First-principles data

[r²SCAN+rVV10] amorphous Si2N2O with 1.7 NH2, 3.4 OH and 3.4 NH per nm², Br atom (no bond to the surface; accepting 3 H bonds from N, accepting an H bond from O) of reacted HBr (split into Br (with no bond to the surface) and H (on N)), coverage 0.85 per nm² (remark: one small patch, and a learned potential made the glass; the surface is metastable, as it has a lower form; other products may be lower): shortest hydrogen-bond length from H to its acceptor (accepted from N) = 2.08 Å, hydrogen-bond length from H to its acceptor (accepted from O) = 2.44 Å, height above the adsorbate-free surface's top heavy atom = 0.3 Å